Crystal & Symmetry & Case & Functional & Remark & Result & lab value \\
\hline
ordered Cs$_{0.5}$Na$_{0.5}$BiTi$_{2}$O$_{6}$ & Amm2 & - & HSE06 & - & density 5.625 g/cm³; mean distance to the nearest neighbour 1.960 Å; lattice constant a 7.612 Å; lattice constant b 7.538 Å; lattice constant c 9.850 Å; mean distance from the Cs site to its 12 nearest neighbours 3.057 Å & - \\
1T-PtS2 & P-3m1 & +1% biaxial strain in the (10-10) plane & HSE06+D3 & doubtful & electron effective mass 0.32 electron masses & - \\
C$_{16}$H$_{6}$F$_{4}$N$_{2}$O$_{2}$ & P2$_{1}$/c & at 4 gigapascals & HSE06+D3(BJ) & doubtful: the cell isn't fully relaxed & electron effective mass 3.91 electron masses & - \\
SrCd2Br6 & C2/m & - & PBEsol+D3(BJ) & doubtful: it includes the strain energy of another functional's geometry & formation energy -1.45 eV per atom & - \\
Sr-Hg-In-Bi compound SrHg$_{2}$InBi & C2/m & +1% biaxial strain parallel to (010) & MACE-MPA-0 (machine-learned potential) & - & volume 30.8 Å³ per atom & - \\
K$_{2}$O (potassium oxide) & P4$_{2}$/mnm & - & TM & doubtful: it includes the strain energy of another functional's geometry & formation energy -1.01 eV per atom & K2O (cubic, Fm-3m): formation enthalpy = -363 kJ/mol \\
Cd2AlIn3S8 & R-3m & - & MACE-MPA-0+D3(BJ) (machine-learned potential) & - & elastic constant C44 18.88 GPa; Poisson's ratio (Hill average) 0.367; longitudinal speed of sound in a polycrystal 4.732 km/s; transverse speed of sound in a polycrystal 2.167 km/s; elastic Debye temperature 259.7 K & - \\
SnTiS$_{2}$Se$_{2}$ & C2/m & - & r2SCAN+rVV10 & - & volume 22.8 Å³ per atom & - \\
Co-Pd-Ni compound Co$_{5}$PdNi$_{2}$ & R3m & at 10 gigapascals & PBEsol & - & change in volume -3.847 % & - \\
Ti-V-Cu compound TiVCu & Cmmm & - & PET-OMat-S (machine-learned potential) & - & volume 14.0 Å³ per atom & - \\
ordered Ge$_{0.6}$Si$_{0.4}$ & Imma & - & GFN1-xTB (tight binding) & - & volume 23.4 Å³ per atom & - \\
Fe7Sn7F34 & C2/m & on the lattice of Fe7Pb7F34 & r2SCAN & - & magnetic moment 0.71 μB per atom & - \\
Zr5Ge3 & P63/mcm & - & PBEsol & - & volume 19.3 Å³ per atom & - \\
Nb-Ru-Mo compound Nb$_{3}$Ru$_{2}$Mo$_{2}$ & R$\bar{3}$m & - & RPA@r2SCAN & - & formation energy -0.04 eV per atom & - \\
ordered Ba$_{0.5}$Sr$_{0.5}$ZnSi & P$\bar{6}$m2 & - & PET-OMAD-S (machine-learned potential) & - & volume 24.5 Å³ per atom & - \\
Sc3CoIn & P63/mmc & - & r2SCAN-L & - & calculated band gap 0.00 eV & - \\
TiSn3S8 & R-3m & +1% biaxial strain in the (11-20) plane & r2SCAN & - & energy relative to the unstrained cell 1.247 meV/atom; mean in-plane stress, positive in tension 0.981 GPa & - \\
cesium vanadium nitride (CsVN$_{2}$) & Fd$\bar{3}$m & uniaxial strain ε = -1% along [110] & r2SCAN & - & calculated band gap 0.76 eV & - \\
Cu$_{2}$GeSe$_{3}$ (copper germanium selenide) & Cc & uniaxial strain ε = -1% along [100] & PBEsol & - & longest distance from Se to its first shell of neighbours 2.506 Å; mean transverse strain 0.308 % & - \\
potassium zirconium tantalum oxide (K$_{2}$ZrTaO$_{6}$) & Fm$\bar{3}$m & - & HSEsol & - & bulk modulus 181 GPa & - \\
Fe10SnSi & C2/m & - & r2SCAN & - & calculated band gap 0.00 eV & - \\
copper chromium selenide (CuCr$_{5}$Se$_{8}$) & F$\bar{4}$3m & -1.2% biaxial strain parallel to (001) & WC & - & density of states within about 0.4 eV of the Fermi level 0.299 states/eV per atom; spin polarisation near the Fermi level 93.67 %; largest spin moment on one atom 3.467 μB & - \\
barium iridium lead oxide (BaIrPbO$_{6}$) & P312 & - & TM & - & magnetic moment 0.31 μB per atom & - \\
cesium vanadium selenide (CsVSe$_{2}$) & C2/c & antiferromagnetic order between adjacent (110) planes & HSE06 & doubtful: a missing or small moment may come from starting with too little spin, or none & largest spin moment on one atom 0.001 μB & - \\